formula	symmetry	functional	remark	highest zone-center phonon [cm⁻¹]
Mo6Cu7	R-3m	EAM (force field)	without LO-TO splitting	349
LaAgOS	P3m1	SevenNet-l3i5+D3(BJ) (machine-learned potential)	without LO-TO splitting	277